Calculated properties

Ba2Au4AlSi3 in P-4m2 was studied in DFT-r2SCAN, where its permittivity at 633 nm (ε1) equals -2.9 and its permittivity at 633 nm (ε2) equals 16. Within DFT-r2SCAN, orthorhombic IrMgNi in No. 74 is found to have a permittivity at 633 nm (ε1) of -13 and a permittivity at 633 nm (ε2) of 26. orthorhombic Ca3Cd2Tl in No. 65 was studied in DFT-r2SCAN, where its permittivity at 633 nm (ε1) equals -6.7 and its permittivity at 633 nm (ε2) equals 9.7. monoclinic As2LaP in No. 6 was studied in DFT-r2SCAN, where its permittivity at 633 nm (ε1) equals 15 and its permittivity at 633 nm (ε2) equals 11. Within DFT-r2SCAN, rhombohedral Ba2PPd6Si in No. 166 is found to have a permittivity at 633 nm (ε1) of 4.9 and a permittivity at 633 nm (ε2) of 16. Within DFT-r2SCAN, hexagonal B5Cu3Pt9 in No. 189 is found to have a permittivity at 633 nm (ε1) of -4.6 and a permittivity at 633 nm (ε2) of 22. Within DFT-r2SCAN, orthorhombic In3SnY2 in No. 25 is found to have a permittivity at 633 nm (ε1) of -9.4 and a permittivity at 633 nm (ε2) of 26. monoclinic iron platinum in No. 12 was studied in DFT-r2SCAN, where its permittivity at 633 nm (ε1) equals -7.4 and its permittivity at 633 nm (ε2) equals 25. monoclinic Ca2PPd2 in No. 15 was studied in DFT-r2SCAN, where its permittivity at 633 nm (ε1) equals 3.0 and its permittivity at 633 nm (ε2) equals 14. tetragonal Ba3Sr in No. 123 was studied in DFT-r2SCAN, where its permittivity at 633 nm (ε1) equals -4.5 and its permittivity at 633 nm (ε2) equals 7.1. Within DFT-r2SCAN, orthorhombic Mg2PPd6 in No. 71 is found to have a permittivity at 633 nm (ε1) of -6.2 and a permittivity at 633 nm (ε2) of 12. tetragonal AsHf2Ni9 in No. 123 was studied in DFT-r2SCAN, where its permittivity at 633 nm (ε1) equals -0.85 and its permittivity at 633 nm (ε2) equals 30.